1. C8H11ClCuN2O3S in P-1: DFT-HSE06 computed direct gap E$_g$^dir 3.83 eV
2. Cu$_3$ScSi$_2$ in Immm: DFT-r2SCAN unscreened intraband plasma energy 3.58 eV, minimum unscreened plasma energy over polarizations 2.73 eV, energy of the lowest-lying plasmon 16.25 eV, solar absorptance α$_s$ (opaque) 46 %, T$_{vis}$ of a 10 nm film 21 %, hyperbolic bandwidth 0.00 eV
3. Y$_4$SbSe$_3$ in Cmmm: r2SCAN+rVV10 N_4d(E$_F$) of Y in states/(eV·Y atom) 0.70, N_5s(E$_F$) of Sb in states/(eV·Sb atom) 0.003, N_5p(E$_F$) of Sb in states/(eV·Sb atom) 0.13, N_4p(E$_F$) of Se in states/(eV·Se atom) 0.061
4. Sn$_3$IrS in C2/c: DFT-r2SCAN average volume per atom 23.8 Å³/atom
5. Al$_2$ZnY$_2$ in P4/mbm: DFT-r2SCAN N_4d(E$_F$) of Y in states/(eV·Y atom) 0.59, N_3d(E$_F$) of Zn in states/(eV·Zn atom) 0.009, N_3p(E$_F$) of Al in states/(eV·Al atom) 0.21
6. InSr$_2$O$_3$F in P4/nmm: DFT-r2SCAN shortest In–O bond length 2.08 Å, shortest Sr–O bond length 2.35 Å, shortest Sr–F bond length 2.44 Å
7. BaPd2Zn in R-3m: DFT-r2SCAN elastic constant C$_{11}$ 106 GPa, elastic constant C$_{12}$ 38.3 GPa, elastic constant C$_{13}$ 27.2 GPa, elastic constant C$_{33}$ 88.6 GPa, elastic constant C$_{44}$ 13.2 GPa, elastic constant C$_{14}$ 0.9 GPa
8. samarium platinum germanide (SmPt2Ge2) in P4/nmm, No. 129: DFT-r2SCAN interband contribution to ε$_2$ at 3 eV 11, interband contribution to ε$_2$ at 5 eV 8.0
9. ScNiZn4 in Pmma: DFT-r2SCAN average volume per atom 15.0 Å³/atom
10. Na3InCr2O6 in C2/m: r2SCAN+U m$_e$* (DOS) 2.3 m_e, effective conduction band density of states (300 K) 8.5e+19 per cm³, energy difference from the first conduction band to the next with the same spin 0.33 eV, separation between E$_c$↑ and E$_c$↓ 0.30 eV, m$_h$* 4.8 m_e, m$_h$* (DOS) 5.8 m_e
11. Al$_3$GaSc$_4$ in R$\bar{3}$m: DFT-r2SCAN bulk modulus B$_0$ 82 GPa
12. IrAgB in Fdd2: DFT-r2SCAN elastic constant C$_{44}$ 50.1 GPa, elastic constant C$_{55}$ 119 GPa, elastic constant C$_{66}$ 84.7 GPa
13. C$_{24}$H$_{32}$Cl$_4$N$_8$O$_2$Pt in P$\bar{1}$: r2SCAN+rVV10 shifted to the HSE06 gap energy at which direct absorption first reaches 1 per micrometre 2.86 eV, computed optical absorption onset relative to E$_g$ 0.00 eV, energy at which direct absorption first reaches 10 per micrometre 4.06 eV, absorption coefficient at 589 nm from direct transitions 0.00 per μm, maximum theoretical PV efficiency for a 0.5-micrometer-thick absorber (direct absorption only) 2.4 %
14. PdFeSr$_2$O$_6$ in R$\bar{3}$: r2SCAN+U site-projected magnetic moment of Pd 0.25 μB
15. Nb3Pd in Cmmm: DFT-r2SCAN electronic density of states at the Fermi level N(E$_F$) 0.80 per eV per atom
16. InZr$_4$GeC$_2$ in P$\bar{6}$m2: DFT-r2SCAN CIE L* 76, color coordinate a* -1, CIELAB b* 5, colour coordinate C* (CIELAB) 5